First-principles data

NaCl (110) with a BeTe (110) overlayer, lattice match 3 | r2SCAN+rVV10 with HSE06 band edges | E_v(BeTe) - E_v(NaCl): 4.59 eV | E_c(BeTe) - E_c(NaCl): 0.286 eV
Zr₅Al₃C (0001) on GaAs (111)B, lattice match 2 | r2SCAN+rVV10 | minimum interfacial distance: 1.90 Å | interface dipole barrier: -2.21 eV
LaSeF (101̄0) on tetragonal BaTiO₃ (100) | r2SCAN+rVV10 | ideal work of separation (W_sep): 0.779 J/m^2 | minimum interfacial distance: 1.99 Å | interface dipole barrier: -0.452 eV
Cu(001) on Ta-ended Ta2N(0001) (ε-Fe2N structure) | r2SCAN+rVV10 | separation work: 4.41 J/m^2 | adhesion work (no more than twice the surface energy of the metal): 4.04 J/m^2 | contact angle: 0 degrees | interface distance d_int: 1.99 Å